Nb5Ir4Rh (P4/mmm), (101) surface, 8.4 Å film by r2SCAN -> surface energy γ 2.8 J m⁻²